Computed values

formula	space group	case	functional	result
orthorhombic PbZrO3	-	N interstitial	r²SCAN	Bader charge of the N atom (defect charge +5) 0.52 e; Bader charge of the N atom (defect charge +3) 0.40 e; Bader charge of the N atom (defect charge 0) -0.59 e; Bader charge of the N atom (defect charge -1) -0.92 e
cristobalite-like GeSe2	I-42d	N interstitial	r2SCAN+rVV10	Bader charge of the N atom (defect charge +1) -1.32 e; Bader charge of the N atom (defect charge 0) -1.35 e; Bader charge of the N atom (defect charge -1) -1.36 e